DFT results

| formula | system | method | remark | pKa (25 °C) |
|---|---|---|---|---|
| uptake of one H2O molecule by [B(C4H4O6)(OH)](aq) yielding [B(C4H4O6)(OH)2]⁻(aq) plus H⁺(aq) | ligand, in any protonation state: L-tartrate | ωB97M-V/C-PCM//B3LYP-D4 with no outer waters and a literature proton hydration energy | the same calculation in ωB97M-V/SMD missed its lab check | -2.3 |